Computed values

## oxygen vacancy (V_O) in the vicinity of the SiO2/GaN(1-100) interface, a-SiO2, distance to interface 1: 1.5 Å, site coordination: 2 Si, EF = E_VBM(GaN), reference: O2 molecule
HSE06 results
remark: one site in one model; a nearby site is lower; a lower state of another sort isn't counted; not checked against measurements
defect formation energy E_f for q = +1: 4.07 eV

## CH2N on Al/Cu-terminated θ-CuAl2(101)
RPBE//rev-vdW-DF2 results
remark: the same calculation in rev-vdW-DF2 missed its lab check
reaction energy to form it from the gases CH4, NH3 and H2: 2.04 eV

## Al(C2H5)2Cp adsorbed on Al-terminated NiAl(100)
r²SCAN+rVV10//rev-vdW-DF2 results
remark: the same calculation in rev-vdW-DF2 missed its lab check; an adsorbate's ring lies on the surface, and has nearly left its metal
formation energy (against Al(C2H5)2Cp(g)): -3.04 eV
E_form (ref. Al(s), CH4(g), H2(g)): 6.63 eV

## CH2OH/HfSi(210) (Si termination, lattice parameters b < c < a)
RPBE//rev-vdW-DF2 results
remark: the same calculation in rev-vdW-DF2 missed its lab check
reaction energy to form it from the gases CH4, H2O and H2: 1.67 eV

## adsorbed atomic H on Co/Si-terminated, (100)-oriented CoSi predosed with I to a coverage of 5.1 × 10¹⁴ atoms/cm², slab area 1.17 × 10⁻¹⁴ cm² per cell
optB88-vdW//rev-vdW-DF2 results
remark: the same calculation in rev-vdW-DF2 missed its lab check on clean surfaces; the search may have missed a lower arrangement of the layer
H2(g)-referenced formation energy: -0.08 eV
adsorption energy difference from the bare surface (positive if weaker): 0.11 eV

## Y on Al's site near the interface of amorphous Al2O3 on amorphous InGaZnO4, 0.5 Å into the amorphous InGaZnO4 from interface 2, at a site bonded to 4 O, Fermi level at the VBM of amorphous InGaZnO4, against hcp Y and fcc Al
HISS results
remark: one site in one model; includes a wider rearrangement of the stack; not converged with the cell's size; a hybrid's energy for a metal is a doubtful reference; not checked against measurements
defect formation energy E_f for q = 0: 0.37 eV

## oxygen vacancy (V_O) in the vicinity of the HfO2/GaN(0001) interface, 3.3 Å inside the a-HfO2 layer, measured from interface 1 with the Ga-face (0001) of GaN, site bonded to 4 Hf atoms, with the Fermi level at the GaN VBM and the O2 molecule as the chemical-potential reference
HISS results
remark: one site in one model; the defect moves or rebonds away from this site; a lower structure may be missing; not checked against measurements
defect formation energy E_f for q = +2: -2.68 eV

## atomic Si adsorbed on Si-terminated tetragonal WSi2(112) precovered with 12.9 O per nm², slab area 1.24 × 10⁻¹⁴ cm² per cell
r²SCAN+rVV10//rev-vdW-DF2 results
remark: the same calculation in rev-vdW-DF2 missed its lab check on clean surfaces; the surface itself rearranges; the layer rearranges into a higher form than its reference, and a lower one may exist; may include a further rebuilding of the surface
formation energy (reference species: SiH4(g), H2(g)): 0.66 eV
adsorption energy difference from the bare surface (positive if weaker): 0.72 eV